At the r2SCAN level, MgPd2As in Pnma shows an interband ε2 averaged over 800–2500 nm of 29. At the r2SCAN level, the sodium manganese tin sulfide Na2Mn2SnS6 in C2/m shows a S 3p-band center vs. VBM (occupied states) of -2.49 eV. According to r2SCAN, intermetallic Ca2Au2Ga in C2/m has a volume per atom of 23.3 Å³ per atom. At the r2SCAN level, ZrNiZn11 in C2/m shows a Re εr at 633 nm wavelength of 1.1 and an imaginary part of the dielectric function at 633 nm of 20. According to r²SCAN+rVV10, the potassium silver plutonium chloride KAgPuCl5 in C2/c has an electron effective mass me* along the c direction of 6.2 m_0. According to r²SCAN+rVV10, the lanthanum tin antimonide La5Sn2Sb2 in Cmce has an average Bader charge of La of 1.35 e, an average Bader charge of Sn of -1.65 e and an average Bader charge of Sb of -1.71 e. At the r²SCAN+U level, the zinc molybdenum oxide ZnMo2O4 in P1 shows a DOS effective mass md* of the conduction band of 0.47 m_0, a CB effective density of states at room temperature of 8.1e+18 per cm³, an energy separation to the next conduction band of the same spin of 0.45 eV, an effective hole mass of 22 m_0, an effective hole mass for density of states calculations of 12 m_0 and a hole effective density of states (Nv) at room temperature of 1e+21 per cm³. At the r2SCAN level, cobalt distannide in Cmce shows an electric field gradient (EFG) Vzz at cobalt nuclei of 0.80 ×10²¹ V/m², a Co-site field-gradient asymmetry parameter of 0.93, an absolute value of eQV_zz/h at the cobalt nucleus of 8.13 MHz and a highest NQR transition frequency for Co of 1.58 MHz.